Computed values

compound; symmetry; system; theory; result; experiment
tetragonal WO₃; P4/ncc, #130; niobium-on-tungsten substitution (Nb(W)), 1 in 8; PET-OMAD-S (machine-learned potential); substitution energy -0.2 eV; -
ThSiO₄; I4₁/amd, #141; (110) surface, 7.6 Å film; PET-OMat-S (machine-learned potential); γ_surf 1.0 J m⁻²; -
InGaS2; Pmn21; -; GGA-PBE; direction-averaged hole mass mh (harmonic mean) 0.507 m₀; -
InGaO₃; R3c, #161; (11-20) surface, 5.3 Å film; GGA-PBEsol; ionization potential 6.8 eV; -
rhombohedral BaTiO₃; -; -; revPBE; calculated band gap 2.6 eV; BaTiO3 (tetragonal, P4mm): band gap 3.3 eV
Ti₃VO₈; Cm, #8; -; TPSS; largest local spin magnetic moment μ_spin 0.912 μB; -
La₂Pd₄CdPb; P-3m1, #164; -; PET-MAD-S 1.6 (machine-learned potential); lowest ω_opt(Γ) (< 0 if imaginary) 47.82 cm⁻¹; -
PbSb2O6-type CaSb₂O₆; P-31m, #162; -; GGA-PBEsol; "cell length a 5.277 Å; c-axis length 5.020 Å; ρ 5.206 g/cm^3; ⟨dNN⟩ 2.051 Å; minimum distance between any two atoms 2.008 Å"; a = 5.22, c = 5.01 Å